Simulation summary

NiGaAl (F-43m) by r²SCAN => theoretical energy band gap 0.0 eV